Calculated properties

* surface-fluorinated monoclinic HfO₂(-111) (F coverage: 18.3 atoms/nm²), ligand transfer F* + Htfac → tfac* + HF (tfac = trifluoroacetylacetonate), which hands tfac to a top Hf atom (originally bonded to 5 F and 3 O), 1.31 nm² slab cell: ωB97M-V//r²SCAN+rVV10 (remark: r2SCAN+rVV10 missed its lab check on barriers; the barrier may be largely the molecule's release from another site; the starting site has a lower form; the surface is metastable, as it has a lower form) activation barrier (from the adsorbed state) 1.54 eV, transition-state energy (relative to the separated reactants) 0.39 eV, reverse barrier (from the adsorbed products) 0.04 eV
* Fe(C₄H₄O₆)(OH)(H₂O)₃⁻ (aq), distorted trigonal bipyramidal, quintet, ligand bound by 1 carboxyl O, protonated at alcohol O ×2; ligand, in any protonation state: L-tartrate: B3LYP-D4/C-PCM with no outer waters O-H bond length of the most positive H 0.970 Å, zero-point energy 468.1 kJ/mol, coordination number of Fe 5
* β-Si₃N₄(0001) functionalized with NH₂ at 6.0/nm² and NH at 6.0/nm², band of the C-O stretch of CO bonded to Ru (the higher in wavenumber of 2 such; one mode per cell) at the reacting site after the step Ru(chd)(CO)3 → Ru(chd)(CO)2* + CO (chd = 1,3-cyclohexadiene), 1.5 nm² per periodic cell: rev-vdW-DF2 (remark: the product may have lower forms) mean length of the stretching bonds 1.169 Å
* monoclinic ZrO₂(-111) hydroxylated to 4.5 bridged OH groups/nm², surface O atom (bonded to H and Zr, and to P of the adsorbate; 0.5 Å above the adsorbate-free surface's top heavy atom) beside reacted PCl3 (split into ClP (on O) and 2 × Cl (on Zr)), coverage = 0.75/nm2: r²SCAN ΔSCF on r²SCAN+rVV10 geometries (remark: its lab check passed, but had no case like this; other products may be lower) core-level O 1s binding energy (from the vacuum level of the adsorbate-free surface, calibrated to one measured line) 537.78 eV, core-level O 1s binding-energy shift (relative to the substrate's own line) 3.11 eV, initial-state part of the O 1s shift (relative to the substrate's own line) 1.98 eV, final-state (screening) part of the O 1s shift (relative to the substrate's own line) 1.13 eV
* α-cristobalite SiO₂(101) slab with 4.9 single Si–OH groups per square nanometer of surface, reaction Ge-O-H* + SiH(NMe2)3 → Ge-O-SiH(NMe2)2* + HNMe2 (next cycle's ligand exchange; following O-H* + GeCl4 → O-GeCl3* + HCl and then O-GeCl3* + H2O → O-GeCl2(OH)* + HCl and then O-GeCl2(OH)* + H2O → O-GeCl(OH)2* + HCl and then O-GeCl(OH)2* + H2O → O-Ge(OH)3* + HCl; the grafted Ge is bonded to one O of the surface), A_cell = 1.63 nm²: rev-vdW-DF2//r²SCAN+rVV10 (remark: not checked against measurements) adsorption energy before reaction (negative if bound) -1.13 eV, reaction energy (from the separated reactants to the separated products) -0.97 eV, reaction energy (from the separated reactants to the separated products, at the best site found) -1.10 eV, reaction energy (from the separated reactants to the adsorbed products, before desorption) -1.47 eV, desorption energy of the gaseous product 0.50 eV
* NH₃* dissociation to NH₂* + H* on CO/Mo(321) with 9.0 CO species/nm², slab cell with a surface area of 1.11 nm²: harmonic transition-state theory on r²SCAN+rVV10//rev-vdW-DF2 (remark: the same calculation in rev-vdW-DF2 missed its lab check on clean surfaces' barriers; the layer has a lower arrangement that the search missed; the search may have missed a lower arrangement of the layer; any barrier to entering the layer is left out) log10 of the reaction probability per collision from the gas (300 °C, if the layer doesn't block it) -0.9
* amorphous mixed oxide of indium, gallium and zinc in the atomic proportions 3:1:2, In atom (bonded to 5 O; to 6 O without the defect; 2.63 Å from the defect) at an O vacancy (charge +2; the missing O was bonded to 2 In and 1 Zn; nearest metals Zn at 2.2 Å, In at 2.6 Å, In at 2.6 Å, Zn at 2.9 Å and In at 3.1 Å): LAK on r²SCAN geometries (remark: such values missed their lab check, which had only other elements; a learned potential made the glass) quadrupole coupling C_Q of ¹¹⁵In -279 MHz
* gaseous Nb(OMe), name: methoxoniobium: binary-encounter-Bethe (BEB) theory on G0W0 levels//ωB97X-D3(BJ) (remark: not checked against measurements) peak total electron-impact ionization cross section 12.2 Å², electron energy at the peak of the ionization cross section 66 eV
* diffusion of the pair of substitutional As and a vacancy on Si sites along the Σ9 (221)[1-10] symmetric tilt grain boundary in diamond-cubic Si, charge 0: HSE06 (remark: not checked against measurements; the saddle's electronic state is unsure) migration barrier (along [1-10]) 1.49 eV, migration barrier in the easiest direction minus the bulk's 0.32 eV, migration barrier in the easiest direction minus the bulk's, plus the segregation energy -0.18 eV
* CH2CH2OH adsorbed on Rh(111) precovered with 3.0 PF3 per nm², 1.01 nm² cell: rev-vdW-DF2 net Bader charge on the adsorbate -0.04 e, work function change on adsorption -0.49 eV, highest harmonic wavenumber of the adsorbate 3552 cm-1
* amorphous mixed oxide of indium, gallium and zinc in the atomic proportions 2:1:1, In atom (bonded to 6 O at 2.11 to 2.25 Å), non-defective cell, melt-quench realization 8: HSE06 on r²SCAN geometries (remark: such values missed their lab check, which had only other elements; a learned potential made the glass) quadrupole coupling C_Q of ¹¹⁵In 106 MHz
* pseudomorphic Al₀.₂₅Ga₀.₇₅N layer on a GaN(0001) substrate, Ga atom (bonded to 1 H at 1.84 Å and 4 N at 1.98 to 2.04 Å; bonded to the added H; 4.2 Å into the Al0.25Ga0.75N from the interface at the Ga face (0001) of GaN) at interstitial H (charge -1; 4.8 Å into the Al0.25Ga0.75N from the interface at the Ga face (0001) of GaN) in a stack: PBEsol ΔSCF on HSE06 geometries (remark: atoms' shifts narrowly missed their lab check; one small model of the interface; the alloy is an ordered stand-in; includes this model's interface dipole) core-level Ga 2p binding-energy shift (relative to the mean line inside the GaN without the defect) -0.55 eV, initial-state part of the Ga 2p shift (relative to the mean line inside the GaN without the defect) -0.58 eV, final-state (screening) part of the Ga 2p shift (relative to the mean line inside the GaN without the defect) 0.03 eV
* In-Ga-O in the amorphous phase (In:Ga at. ratio 2:1), O atom (bonded to 2 In and 1 Ga; to 2 In and 2 Ga without the defect; 2.49 Å from the defect) at interstitial H (charge -1; as H on metal; nearest metals Ga at 1.6 Å, In at 2.3 Å, In at 2.9 Å, In at 3.5 Å and In at 3.6 Å): r2SCAN (remark: such values missed their lab check; a learned potential made the glass; usually not the lowest form at this charge; includes a lasting rearrangement of the glass) quadrupole coupling C_Q of ¹⁷O 4.61 MHz, field-gradient asymmetry η 0.27
* Pb₂ZrTiO₆ (space group R3m), Sr_Pb center, site 3a, first shell 9 × O at 2.77 Å on average, μi = μi(elemental): r²SCAN with HSE06 band edges (remark: a lower state may be missing; not checked against measurements) formation energy with Fermi level in mid gap -4.35 eV, most stable charge with Fermi level in mid gap 0.00 e
* reaction TaCp2(NH)* → TaCp2N* + H* on N-terminated ε-TaN(10-11): rev-vdW-DF2 N-H distance in the transition state (breaking bond) 1.40 Å, magnitude of the transition state's imaginary frequency (rigid slab) 1436 cm-1, net Bader charge on the adsorbate in the transition state -1.06 e, zero-point correction to the forward barrier -0.17 eV
* MgO, Ga_Mg–Al_Mg pair, charge 0, atom: Al with 6 O at 1.93 to 2.00 Å, part of the defect: HSE06 ΔSCF on r²SCAN geometries (remark: such values missed their lab check, which had only other elements) core-level Al 2p binding-energy shift (relative to Al on Mg's site at charge +1) -0.47 eV